Relaxed structures from a DFT study of interstitial Au in GaAlAs2 (P-4m2)

They can include metastable forms and reference structures, such as a clean host or a free molecule. Learned potentials proposed many of the starting structures, and made any amorphous part.

A periodic cell (Al12As24AuGa12, charge +1), relaxed in r2SCAN:
49
Lattice="-4.0142 -8.0284 -5.6691 4.0142 -8.0284 5.6691 -8.0284 4.0142 5.6691" pbc="T T T"
Al -6.036 -6.046 -2.86
Al -2.017 -10.02 -2.842
Au -4.006 -8.048 -2.75
As -2.031 -12.04 -1.456
As -2.052 -4.054 -1.471
As -6.014 -4.038 -1.458
As -6.187 -8.041 -1.337
As -1.844 -8.029 -1.316
Ga -4.017 -8.041 0.039
Ga -8.017 -4.032 -0.044
Ga -4.031 -4.017 -0.019
As -0.015 -13.991 1.281
As -0.008 -2.105 1.286
As -4.008 -10.067 1.403
As -8.04 -5.999 1.427
As -4.012 -6.012 1.401
As -8.027 -2.038 1.385
As -4.013 -2.019 1.394
As 0.015 -10.07 1.451
As 0.01 -6.029 1.457
Al -6.008 -10.05 2.813
Al -2.018 -10.049 2.828
Al -6.012 -6.038 2.81
Al -2.024 -6.036 2.833
Al -10.032 -2.047 2.791
Al -6.021 -2.033 2.796
Al -2.019 -2.011 2.814
As -6 -12.061 4.201
As 1.973 -8.059 4.206
As -5.992 -8.042 4.208
As -2.013 -8.045 4.224
As -5.977 -4.029 4.211
As -1.978 -4.018 4.216
As -6.04 -0.019 4.193
Ga -0.014 -8.054 5.643
Ga -8.021 -7.918 5.55
Ga -3.976 -4.04 5.634
Ga -8.06 -0.156 5.551
Ga -4.004 -8.05 5.658
Ga 0.003 -4.04 5.66
Ga -7.832 -4.033 5.79
Ga -4.196 -0.017 5.792
As 0.003 -6.054 7.056
As -4 -6.041 7.059
As -4.016 -2.061 7.097
Al -5.984 -6.052 8.487
Al -1.997 -6.028 8.465
Al -6.005 -2.022 8.515
Ga -4.02 -4.034 11.231
